Computed values

## Ru(0001)-(2×2) with 0.25 ML of O in hcp sites, Si atom (bonded to N and 3 C; one of 2 alike) of intact adsorbed SiMe3(NHSiMe3), coverage 0.99 per nm²
RPBE ΔSCF on r2SCAN+rVV10 geometries results
remark: not checked against measurements; the hole is probably overscreened in this small cell
core-level Si 2p3/2 binding-energy shift (relative to Si bonded to N and 3 C in gaseous SiMe3(NHSiMe3), after adding the adsorbate-free surface's work function): -0.26 eV

## bare Pnma-NiSi(010) (shortest cell edge along b), Si atom (in C3H9Si; bonded to 3 C, and to Si of the surface) of reacted SiMe3F (split into C3H9Si (on Si) and F (on Si)), coverage 0.89 per nm²
PBEsol ΔSCF on r2SCAN+rVV10 geometries results
remark: not checked against measurements; the thin slab distorts; the surface is metastable, as it has a lower form; other products may be lower
core-level Si 2p3/2 binding-energy shift (relative to Si bonded to F and 3 C in gaseous SiMe3F, after adding the adsorbate-free surface's work function): -2.77 eV

## α-cristobalite SiO₂(101) with 4.9 Q³ silanols/nm², Si atom (in C3H9Si; bonded to 3 C, and to O of the surface) of the adsorbed product of the step O-H* + SiMe3Cl → O-SiMe3* + HCl, coverage 0.61 per nm²
PBEsol ΔSCF on r2SCAN+rVV10 geometries results
remark: not checked against measurements; the product may have lower forms
core-level Si 2p3/2 binding-energy shift (relative to Si bonded to 3 C and Cl in gaseous SiMe3Cl): -0.53 eV

## a-Al₂O₃ functionalized with OH at 7.2 groups/nm², Si atom (bonded to F and 3 C) of intact adsorbed SiMe3F, coverage 0.90 per nm²
r2SCAN ΔSCF on r2SCAN+rVV10 geometries results
remark: not checked against measurements; one small patch, and a learned potential made the glass; the surface is metastable, as it has a lower form
core-level Si 2p3/2 binding-energy shift (relative to Si bonded to F and 3 C in gaseous SiMe3F): 0.27 eV
initial-state part of the Si 2p3/2 shift (relative to Si bonded to F and 3 C in gaseous SiMe3F): 1.10 eV
final-state (screening) part of the Si 2p3/2 shift (relative to Si bonded to F and 3 C in gaseous SiMe3F): -0.83 eV

## clean W(110), Si atom (in C3H9Si; bonded to 3 C, and to 3 W of the surface) of reacted SiMe3Cl (split into C3H9Si (on W) and Cl (on W)), coverage 0.88 per nm²
r2SCAN ΔSCF on r2SCAN+rVV10 geometries results
remark: not checked against measurements; other products may be lower
core-level Si 2p3/2 binding-energy shift (relative to Si bonded to 3 C and Cl in gaseous SiMe3Cl, after adding the adsorbate-free surface's work function): -2.14 eV
initial-state part of the Si 2p3/2 shift (relative to Si bonded to 3 C and Cl in gaseous SiMe3Cl, after adding the adsorbate-free surface's work function): 0.63 eV
final-state (screening) part of the Si 2p3/2 shift (relative to Si bonded to 3 C and Cl in gaseous SiMe3Cl, after adding the adsorbate-free surface's work function): -2.77 eV

## a-InGaZnO₄ functionalized with OH at 6.9 groups/nm², Si atom (bonded to 2 N and 2 C) of intact adsorbed SiMe2(NMe2)2, coverage 0.86 per nm²
HSE06 ΔSCF on r2SCAN+rVV10 geometries results
remark: not checked against measurements; one small patch, and a learned potential made the glass; the surface is metastable, as it has a lower form; a bond of the surface opens
core-level Si 2p3/2 binding-energy shift (relative to Si bonded to 2 N and 2 C in gaseous SiMe2(NMe2)2): 0.17 eV

## clean CoSi₂(111) with the surface stacking sequence Si/Co/Si, Si atom (in Cl5Si2; bonded to 2 Cl and Si, and to Co of the surface) of reacted Si2Cl6 (split into Cl5Si2 (on Co) and Cl (on Co and Si)), coverage 0.91 per nm²
PBEsol ΔSCF on r2SCAN+rVV10 geometries results
remark: not checked against measurements; other products may be lower
core-level Si 2p3/2 binding-energy shift (relative to Si bonded to 3 Cl and Si in gaseous Si2Cl6, after adding the adsorbate-free surface's work function): -3.12 eV

## bare Ge(100), with buckled dimers (p(2×2)), Si atom (in H8NSi3; bonded to 3 H and N; Si-N 1.72 Å) of reacted trisilylamine (split into H8NSi3 (on Ge) and H (on Ge)), coverage 0.78 per nm²
PBEsol ΔSCF on r2SCAN+rVV10 geometries results
remark: not checked against measurements; other products may be lower
core-level Si 2p3/2 binding-energy shift (relative to Si bonded to 3 H and N in gaseous SiH3(NSi2H6)): -1.10 eV

## bare RuAl(110), Si atom (in C2H6FSi; bonded to F and 2 C, and to Ru of the surface) of reacted SiMe3F (split into C2H6FSi (on Ru) and CH3 (on Ru)), coverage 1.00 per nm²
r2SCAN ΔSCF on r2SCAN+rVV10 geometries results
remark: not checked against measurements; other products may be lower
core-level Si 2p3/2 binding-energy shift (relative to Si bonded to F and 3 C in gaseous SiMe3F, after adding the adsorbate-free surface's work function): -2.06 eV
initial-state part of the Si 2p3/2 shift (relative to Si bonded to F and 3 C in gaseous SiMe3F, after adding the adsorbate-free surface's work function): 0.76 eV
final-state (screening) part of the Si 2p3/2 shift (relative to Si bonded to F and 3 C in gaseous SiMe3F, after adding the adsorbate-free surface's work function): -2.82 eV

## clean Cu(111), Si atom (in ISi; bonded to I, and to 3 Cu of the surface) of reacted SiI4 (split into ISi (on Cu) and 3 × I (on Cu)), coverage 1.14 per nm²
RPBE ΔSCF on r2SCAN+rVV10 geometries results
remark: not checked against measurements; other products may be lower
core-level Si 2p3/2 binding-energy shift (relative to Si bonded to 4 I in gaseous SiI4, after adding the adsorbate-free surface's work function): -4.46 eV

## β-Si₃N₄(0001) surface with 6.0 NH₂ and 6.0 NH groups per nm², Si atom (in H4NSi; bonded to 2 H and N, and to N of the surface) of the adsorbed product of the step N-SiH2I* + NH3 → N-SiH2(NH2)* + HI (earlier: SiH2I2 binds at N-H and loses I as HI), coverage 0.67 per nm²
r2SCAN ΔSCF on r2SCAN+rVV10 geometries results
remark: not checked against measurements; the product may have lower forms
core-level Si 2p3/2 binding-energy shift (relative to Si bonded to 2 H and 2 I in gaseous SiH2I2): -2.64 eV
initial-state part of the Si 2p3/2 shift (relative to Si bonded to 2 H and 2 I in gaseous SiH2I2): -2.32 eV
final-state (screening) part of the Si 2p3/2 shift (relative to Si bonded to 2 H and 2 I in gaseous SiH2I2): -0.32 eV

## clean Si(100)-p(2×2) surface with asymmetric dimers, Si atom (bonded to 3 H and N) of intact adsorbed SiH3(NEt2), coverage 0.85 per nm²
r2SCAN ΔSCF on r2SCAN+rVV10 geometries results
remark: not checked against measurements; at best metastable, as a reacted form is lower
core-level Si 2p3/2 binding-energy shift (relative to Si bonded to 3 H and N in gaseous SiH3(NEt2)): -0.34 eV
initial-state part of the Si 2p3/2 shift (relative to Si bonded to 3 H and N in gaseous SiH3(NEt2)): 1.93 eV
final-state (screening) part of the Si 2p3/2 shift (relative to Si bonded to 3 H and N in gaseous SiH3(NEt2)): -2.27 eV

## clean, distorted cubic TaN(100) surface, Si atom (bonded to N of the surface) of reacted SiH4 (split into SiH2 (on N and Ta) and 2 × H (on Ta)), coverage 0.65 per nm²
RPBE ΔSCF on r2SCAN+rVV10 geometries results
remark: not checked against measurements; the thin slab distorts; the surface is metastable, as it has a lower form; the slab is probably too thin, so it may be 0.4 eV off; other products may be lower
core-level Si 2p3/2 binding-energy shift (relative to Si bonded to 4 H in gaseous SiH4, after adding the adsorbate-free surface's work function): -3.12 eV

## clean (110) surface of NiAl, Si atom (bonded to O and 3 C) of intact adsorbed SiMe3(OMe), coverage 1.08 per nm²
RPBE ΔSCF on r2SCAN+rVV10 geometries results
remark: not checked against measurements; the hole is probably overscreened in this small cell
core-level Si 2p3/2 binding-energy shift (relative to Si bonded to O and 3 C in gaseous SiMe3(OMe), after adding the adsorbate-free surface's work function): 0.13 eV

## (110) surface of molybdenum with a 2×1 superstructure of oxygen in threefold hollows at half-monolayer coverage, Si atom (in C3H9Si; bonded to 3 C, and to O of the surface) of reacted SiMe3(OMe) (split into C3H9Si (on O) and CH3O (on Mo)), coverage 0.89 per nm²
RPBE ΔSCF on r2SCAN+rVV10 geometries results
remark: not checked against measurements; other products may be lower
core-level Si 2p3/2 binding-energy shift (relative to Si bonded to O and 3 C in gaseous SiMe3(OMe), after adding the adsorbate-free surface's work function): -0.22 eV

## clean (10-10) surface of GaN, Si atom (in C3H9Si; bonded to 3 C, and to N of the surface) of the adsorbed product of the step SiMe3(NMe2) → SiMe3* + NMe2*, coverage 1.01 per nm²
HSE06 ΔSCF on r2SCAN+rVV10 geometries results
remark: not checked against measurements; the product may have lower forms
core-level Si 2p3/2 binding-energy shift (relative to Si bonded to N and 3 C in gaseous SiMe3(NMe2)): -0.42 eV

## (111) surface of iridium with 25% of its fcc hollows occupied by oxygen in a 2×2 superstructure, Si atom (in ClSi; bonded to Cl, and to O and 2 Ir of the surface) of reacted SiH3Cl (split into ClSi (on Ir and O), 2 × H (on Ir) and OH (with O from the slab, with no bond to the surface)), coverage 0.98 per nm²
RPBE ΔSCF on r2SCAN+rVV10 geometries results
remark: not checked against measurements; other products may be lower
core-level Si 2p3/2 binding-energy shift (relative to Si bonded to 3 H and Cl in gaseous SiH3Cl, after adding the adsorbate-free surface's work function): -1.56 eV

## bare (001) surface of monoclinic HfO₂, Si atom (in SiH3; bonded to 3 H, and to O of the surface) of reacted SiH4 (split into SiH3 (on Hf and O) and H (on Hf)), coverage 0.95 per nm²
r2SCAN ΔSCF on r2SCAN+rVV10 geometries results
remark: not checked against measurements; the surface is metastable, as it has a lower form; other products may be lower
core-level Si 2p3/2 binding-energy shift (relative to Si bonded to 4 H in gaseous SiH4): 0.45 eV
initial-state part of the Si 2p3/2 shift (relative to Si bonded to 4 H in gaseous SiH4): 1.94 eV
final-state (screening) part of the Si 2p3/2 shift (relative to Si bonded to 4 H in gaseous SiH4): -1.49 eV

## AlN(10-10) with one OH on each surface Al atom and one H on each surface N atom, Si atom (in C3H9Si; bonded to 3 C, and to O of the surface) of the adsorbed product of the step O-H* + SiMe3(NMe2) → O-SiMe3* + HNMe2, coverage 1.08 per nm²
HSE06 ΔSCF on r2SCAN+rVV10 geometries results
remark: not checked against measurements; the surface is metastable, as it has a lower form; the product may have lower forms
core-level Si 2p3/2 binding-energy shift (relative to Si bonded to N and 3 C in gaseous SiMe3(NMe2)): -0.38 eV

## bare Co(0001), Si atom (bonded to 3 C and Cl) of intact adsorbed SiMe3Cl, coverage 1.19 per nm²
RPBE ΔSCF on r2SCAN+rVV10 geometries results
remark: not checked against measurements; at best metastable, as a reacted form is lower; the hole is probably overscreened in this small cell
core-level Si 2p3/2 binding-energy shift (relative to Si bonded to 3 C and Cl in gaseous SiMe3Cl, after adding the adsorbate-free surface's work function): -0.70 eV

## clean C54-TiSi₂(001) slab, Si atom (bonded to H, and to 2 Si and 2 Ti of the surface) of intact adsorbed Si2H6, coverage 0.64 per nm²
PBEsol ΔSCF on r2SCAN+rVV10 geometries results
remark: not checked against measurements; the thin slab distorts; the surface is metastable, as it has a lower form; partly dissociated, with a bond stretched by over 18%; at best metastable, as a reacted form is lower
core-level Si 2p3/2 binding-energy shift (relative to Si bonded to 3 H and Si in gaseous Si2H6, after adding the adsorbate-free surface's work function): -2.88 eV

## hydroxylated monoclinic ZrO2(-111), with 4.5 bridging OH per nm², Si atom (in C3H7Cl2Si; bonded to C and 2 Cl, and to 2 O of the surface) of reacted Si(nPr)Cl3 (split into C3H7Cl2Si (on O and Zr) and Cl (on Zr)), coverage 0.75 per nm²
PBEsol ΔSCF on r2SCAN+rVV10 geometries results
remark: not checked against measurements; other products may be lower
core-level Si 2p3/2 binding-energy shift (relative to Si bonded to C and 3 Cl in gaseous Si(nPr)Cl3): -1.67 eV